BiSc(BO3)2 (space group R-3), Bi vacancy / r2SCAN with HSE06 band edges / ZPL energy for electron capture by the -2 charge state: 3.82 eV / Franck-Condon shift dFC for capture of an electron by a center of charge -2: 1.40 eV / average phonon energy ⟨ħω⟩ for electron trapping at a defect of charge -2: 86 meV / lower bound to the Huang-Rhys S factor for electron capture at a centre in charge state -2: 16.3 / classical activation energy for non-radiative electron capture by a centre of charge -2: 1.05 eV / emission maximum assuming radiative electron capture by a center of charge -2: 2.42 eV
Pa2N3Cl (space group C2/m) / r2SCAN+rVV10 / shortest Pa–N distance: 2.18 Å / shortest Pa–Cl distance: 2.92 Å
ScBi3S6 (space group R-3), (21-34) face, outermost layer Bi2S3, subsurface S, from the bulk band edges / hybrid DFT (HSE06) / ionization energy: 5.91 eV
PbCl2-type CaF2, (011) face, outermost layer F, subsurface F and Ca, from the bulk band edges / hybrid DFT (HSE06) / E_vac − E_CBM: -0.19 eV